When a Si atom (bonded to C and 3 Cl) of intact adsorbed Si(nPr)Cl3 on pristine Ru(0001) (surface coverage 0.99 nm⁻²) is calculated with r2SCAN+rVV10 (remark: at best metastable, as a reacted form is lower), the bonded Si–C distance is 1.84 angstrom, the d_min(Si–Cl) is 2.04 angstrom, the longest Si-Cl bond distance is 2.07 angstrom and the height above the topmost non-hydrogen atom of the adsorbate-free surface is 3.5 angstrom.

When a Si atom (in CH3Cl2Si; bonded to C and 2 Cl, and to Cu of the surface) of reacted SiMeCl3 (split into CH3Cl2Si (on Cu) and Cl (on Cu)) on pristine Cu(111) (surface coverage 1.14 nm⁻²) is calculated with r2SCAN+rVV10 (remark: other products may be lower), the bonded Si–C distance is 1.86 angstrom, the d_min(Si–Cl) is 2.10 angstrom, the longest Si-Cl bond distance is 2.16 angstrom, the interatomic distance of the Si-Cu bond (adsorbate to substrate) is 2.25 angstrom and the height above the topmost non-hydrogen atom of the adsorbate-free surface is 2.2 angstrom.

When a Si atom (bonded to 3 C and Sb; one of 3 alike) of gaseous tris(trimethylsilyl)antimony (Sb(SiMe3)3) (one molecule in free space) is calculated with r2SCAN+rVV10, the bonded Si–C distance is 1.88 angstrom and the bonded Si–Sb distance is 2.58 angstrom.

When a Si atom (in C3H7Cl2Si; bonded to C and 2 Cl, and to O of the surface) of reacted Si(nPr)Cl3 (split into C3H7Cl2Si (on O) and Cl (on Mo)) on half-monolayer (2×1) phase of O in triply coordinated sites on Mo(110) (surface coverage 0.89 nm⁻²) is calculated with r2SCAN+rVV10 (remark: other products may be lower), the bonded Si–C distance is 1.85 angstrom, the d_min(Si–Cl) is 2.04 angstrom, the longest Si-Cl bond distance is 2.06 angstrom, the interatomic distance of the Si-O bond (adsorbate to substrate) is 1.66 angstrom and the height above the topmost non-hydrogen atom of the adsorbate-free surface is 1.9 angstrom.